Simulation summary

| formula | system | functional | average electron effective mass [m0] |
|---|---|---|---|
| HfZrSe4 | freestanding sheet, uniaxial strain of -2.4% in the sheet plane, transverse to the shortest primitive vector | GLLB-SC | 0.30 |